CdTa2O6 [C2/m] | HSE06 | calculated direct band gap: 5.460 eV